Sb2O3 (antimony trioxide) (R-3c) by HSE06 hybrid DFT -> calculated electronic band gap 3.10 eV; vs expt.: Sb2O3 (phase not stated): band gap 4.2 eV